* LiO8 (Cm): PBEsol (remark: without LO-TO splitting) highest optical phonon frequency at Γ 1510 cm-1
* Al2Ru3W (P4/mmm): PBEsol (remark: without LO-TO splitting) highest optical phonon frequency at Γ 364 cm-1